formula; space group; functional; result
SrPu(BO3)2; R-3; r²SCAN+U; cell volume per atom 13 Å3/atom
triclinic C12H12Br2CdN2O2; P-1; r²SCAN+rVV10; "effective mass of holes at 2° to the a-axis 2.5 m₀; hole mass 11° off [011] 9.8 m₀; hole mass 21° off [01−1] 32 m₀"